DFT results

Crystal & Symmetry & System & Theory & Remark & Result \\
\hline
the reaction SiH3* → SiH2* + H* on Rh(111) & - & - & harmonic transition-state theory on r2SCAN+rVV10//rev-vdW-DF2 & the same calculation in rev-vdW-DF2 missed its lab check on barriers; a bond is so stretched that an adsorbate may be little more than its pieces; no saddle, as the path falls straight to the products; the slab's lower magnetic state isn't used; a reactant or product has no intact minimum; further bonds break past the saddle & log10(k$_{rev}$/s⁻¹) at 300 °C, per site at unit coverages 6.4 \\
first intermediate in the aqueous cleavage of the Ge-O bond of Ge(OH)2F-OSiH3 (a cluster model of SiGe's oxide) by HF & - & 3 further explicit waters, etchant at 1 mol/L, associative path; at this point: adduct & B3LYP-D4/C-PCM & - & Ge–O distance to the leaving group 1.783 Å \\
C & Fd-3m & undissociated screw dislocation, b = 1/2⟨110⟩, line direction ⟨110⟩, lowest-energy core found, periodic dislocation dipole, core separation 10 Å & HSE06 on r2SCAN geometries & this method missed its lab check & energy of the highest occupied state above the bulk valence band maximum, for a bulk band gap of 5.29 eV 0.04 eV; LUMO energy above the bulk valence-band edge, with a bulk bandgap of 5.29 eV 4.60 eV \\
hydroxylated α-Al2O3(0001), with 15.3 bridging OH per nm² & - & band of the bend of OH bonded to two Al (the 3rd highest in wavenumber of 4 such; 2 modes per cell) at the reacting site after the step O-H* + MoOCl4 → O-MoOCl3* + HCl, 1.4 nm² cell & r2SCAN+rVV10 & such values missed their lab check in r2SCAN+rVV10; the product may have lower forms; less sure, as it couples to atoms that were held & ω$_{harm}$ (intensity-weighted mean) 838 cm^-1 \\
H_i in a-In-Zn-O (In:Zn = 1:1) & - & site-averaged & DD-PBE0 + transition-state theory with r2SCAN prefactors & a learned potential made the glass; not checked against measurements; in r2SCAN it would probably ionise first at some sites; a larger cell would probably lower r2SCAN's barrier at some sites & log10 of the jump rate in Hz at 100 °C, lowest-barrier H hop between metal neighbours, charge state -1 2.2; log10 of the jump rate in Hz at 250 °C, lowest-barrier H hop between metal neighbours, charge state -1 5.3; log10 of the jump rate in Hz at 400 °C, lowest-barrier H hop between metal neighbours, charge state -1 7.0 \\
clean Ru(0001) & - & C atom (in C10H9Ru; bonded to H, 2 C and Ru, and to Ru of the surface; one of 2 alike) of the adsorbed product of the step RuCp2 → C10H9Ru* + H* (RuCp2 dissociates at a C-H bond of a ring), coverage = 0.99/nm2 & r2SCAN+rVV10 & the product may have lower forms & bond distance R(C–H) 1.08 Å; smallest bonded C–C distance 1.43 Å; upper end of the C–C bond-length range 1.50 Å; bond distance R(C–Ru) 2.17 Å; d(C–Ru_surf) 2.39 Å; height above the topmost non-hydrogen atom of the adsorbate-free surface 2.4 Å \\
gaseous Bi(NH2)3 & - & name: triamidobismuth & CCSD(T)//ωB97X-D3(BJ) & not checked against measurements & vertical ionisation energy (VIE) 8.49 eV; adiabatic ionization potential 8.19 eV \\
adsorbed SiF$_4$ on clean InP(110) & - & non-dissociative adsorption, θ = 0.68 nm⁻² & r2SCAN+rVV10 & - & deformation energy of the substrate 0.01 eV; E(adsorbate in adsorbed geometry) − E(relaxed free adsorbate) 0.02 eV; interaction energy (E$_{int}$) of the distorted fragments, adsorbate and surface -0.50 eV; nonlocal vdW term of the adsorption energy -0.20 eV; ΔZPVE upon adsorption 0.01 eV; top harmonic vibrational wavenumber of the adsorbate 1031 cm^-1 \\
H_i in a-Ga-Zn-O (Ga:Zn = 1:1) & - & model 6 (162 atoms/cell) & r2SCAN & a learned potential made the glass; the activation energy is too high, to judge by measurements & percolation barrier for migration, referenced to the deepest site, charge +1 1.27 eV \\
RuAl (CsCl prototype), Σ3 (111)[1-10] symmetric tilt grain boundary, Ru on Al site & - & antisite atoms at a planar density of 1 per 0.62 nm² & RPBE & not checked against measurements; the fracture surfaces are metastable & E$_{seg}$(free surface) − E$_{seg}$(interface) per antisite atom in the Rice-Wang model, with E$_{seg}$ negative if bound and the surface site the one left by cleavage 0.07 eV \\
cubic BN & - & Cl at an interstitial site & r2SCAN & this charge state isn't settled & Q$_{Bader}$(Cl), q = +2 -0.08 e \\
amorphous indium gallium oxide with an atomic In:Ga ratio of 1:1 & - & In atom (bonded to 4 O; 3.64 Å from the defect) at an O vacancy holding one H (charge -1; as H on metal; the missing O was bonded to 3 In; nearest metals In at 1.6 Å, In at 2.1 Å, Ga at 3.1 Å, In at 3.5 Å and In at 3.6 Å) & HSE06 on r2SCAN geometries & such values missed their lab check, which had only other elements; a learned potential made the glass; it may ionize in a larger cell; metals trap two of the electrons, and in HSE06 such forms are almost never as stable as charge +1 & ¹¹⁵In nuclear quadrupole coupling constant (C_Q) -336 MHz \\
a free-standing (111) film of 3 cation layers cut from monoclinic (P21/c) ZrO2 & - & with 4 H2O taken up on each face per 49 Å² cell & r2SCAN+rVV10 & not checked against measurements; sensitive to the arrangement of H; the k-mesh can miss a band edge & average ionization potential of the two surfaces 6.42 eV; E$_{vac}$ − E$_{CBM}$ averaged over both faces 1.90 eV; calculated band gap (counting any surface states) 4.5 eV \\
gaseous RuCl3 & - & name: ruthenium trichloride & ωB97M-V//ωB97X-D3(BJ) & - & electronic energy of the doublet relative to the quartet 0.39 eV; electronic energy difference (sextet minus quartet) 0.40 eV \\
amorphous InGaZn$_4$O$_7$ capped with amorphous HfO$_2$ & - & added N atom (bonded to 2 O at 1.39 to 1.47 Å and 1 Ga at 1.96 Å; 0.5 Å into the amorphous HfO2 from the interface) at an O vacancy with added NH (charge +4; 0.4 Å into the amorphous InGaZn4O7 from the interface) in a stack & HSE06 & one small model of the interface; includes a wider rearrangement of the stack; atoms move off their sites; the passivant doesn't stay bonded at the defect & nitrogen partial atomic charge (IAO scheme, ground state) -0.16 e \\
O_i defect in amorphous In-Ga-Zn oxide, cation ratio In:Ga:Zn = 2:1:2 & - & at a site where it rests at charge 0 as a peroxide ion, with O bonded to Ga at 1.88 Å, Zn at 2.01 Å, and O bonded to In at 2.12 Å, Zn at 2.16 Å, In at 2.50 Å & HSE06 & a learned potential made the glass; not checked against measurements, and a related check on crystals missed; a single hole may be bound too weakly; one site in one model & (0/−1) acceptor level below the conduction band 0.40 eV; (−1/−2) double acceptor level below the conduction band 1.23 eV; (0/−1) acceptor level above the valence band 1.99 eV; (−1/−2) double acceptor level above the valence band 1.17 eV \\